Compound, Case, Functional, Remark, Result
Mg_6/C54-TiSi2(001) (bare), most stable isomer lying flat on the surface, r²SCAN+rVV10, "the thin slab distorts; the surface is metastable, as it has a lower form", "minimum intra-cluster Mg-Mg bond length 2.89 Å; closest contact with a surface Si atom 2.59 Å; Σm_Hirshfeld over the cluster atoms (spin only) 0.0 μ_B; binding energy of the cluster to the surface, relative to the free cluster in the same frozen geometry (positive if bound) 8.54 eV"
a 6-atom Mg cluster on bare TiC(100), lowest heaped or upright form, r²SCAN+rVV10, -, "minimum intra-cluster Mg-Mg bond length 2.86 Å; closest contact with a surface C atom 2.16 Å; Σm_Hirshfeld over the cluster atoms (spin only) 0.4 μ_B; binding energy of the cluster to the surface, relative to the free cluster in the same frozen geometry (positive if bound) 7.45 eV"